DFT results

Li4Sr3As2P2 (space group Immm) | r²SCAN | theoretical VBM–CBM gap: 0.31 eV
Ca2ScWO6 (space group P21/c) | HSE06 | theoretical VBM–CBM gap: 0.99 eV
NaPuVF6 (space group P-31c) | HSE06 | theoretical VBM–CBM gap: 2.70 eV
Cs5NbS4F2 (space group Amm2) | HSE06 | theoretical VBM–CBM gap: 3.75 eV
CsRb4K3F8 (space group R-3m) | HSE06 | theoretical VBM–CBM gap: 7.43 eV
HfZrSi2 (space group P21/m) | r²SCAN | theoretical VBM–CBM gap: 0.00 eV
FeZrF6 (space group P-1) | GW (G0W0 from r2SCAN) | theoretical VBM–CBM gap: 5.31 eV
CuInCrTe3 (space group P21/m) | HSE06 | theoretical VBM–CBM gap: 0.00 eV
SrY2Se3 (space group Immm) | HSE06 | theoretical VBM–CBM gap: 0.00 eV
LaNi2Si2N (space group I4/mmm) | HSE06 | theoretical VBM–CBM gap: 0.00 eV
Pb2CuUS5 (space group Cmc21) | HSE06 | theoretical VBM–CBM gap: 1.30 eV
Y2NiCoO6 (space group P21/c) | HSE06 | theoretical VBM–CBM gap: 1.76 eV
PdHfF6 (space group P-31c) | HSE06 | theoretical VBM–CBM gap: 4.43 eV
CaMnOS (space group Pnma) | HSE06 | theoretical VBM–CBM gap: 3.72 eV
NpSe2BrCl (space group P-1) | HSE06 | theoretical VBM–CBM gap: 1.61 eV
Co(AsF6)2 (space group P-1) | HSE06 | theoretical VBM–CBM gap: 5.24 eV